Simulation summary

## Ti3RuCN3 in No. 160, keeping the Ti3NbCN3 lattice
r2SCAN results
electronic DOS in a window of about ±0.2 eV centered on the Fermi energy: 0.466 states/eV per atom

## Ga2AlAsSb2 in No. 156
BEEF-vdW results
electronic DOS in a window of about ±0.2 eV centered on the Fermi energy: 0.045 states/eV per atom

## Zr2Ag2GaAl in No. 187
r2SCAN results
electronic DOS in a window of about ±0.2 eV centered on the Fermi energy: 0.784 states/eV per atom
isotropically averaged Drude plasma energy: 4.398 eV
in-plane Drude plasma frequency: 3.173 eV
intraband plasma frequency ωp (E ∥ c): 6.155 eV
directionally averaged resistivity–mean free path product: 10.65 10⁻¹⁶ Ω m²
product of resistivity and electron mean free path in the ab plane: 20.78 10⁻¹⁶ Ω m²

## Ta3Pd2Zn in No. 99, keeping the Zr3Pd2Zn lattice
PBEsol+SOC results
electronic DOS in a window of about ±0.2 eV centered on the Fermi energy: 0.789 states/eV per atom

## YScSn in No. 129
LDA results
electronic DOS in a window of about ±0.2 eV centered on the Fermi energy: 1.067 states/eV per atom

## TaNbCN in No. 187
TPSS results
electronic DOS in a window of about ±0.2 eV centered on the Fermi energy: 0.521 states/eV per atom

## NdNiSi3 in No. 107
HSE06 results
electronic DOS in a window of about ±0.2 eV centered on the Fermi energy: 0.638 states/eV per atom
spin polarization around the Fermi energy: 65.42 %
maximum local spin moment: 3.336 μ_B

## Heusler MnFe2Si
LDA results
electronic DOS in a window of about ±0.2 eV centered on the Fermi energy: 0.982 states/eV per atom
average vF: 1.378 10⁵ m/s
spin polarization around the Fermi energy: 97.74 %
maximum local spin moment: 2.777 μ_B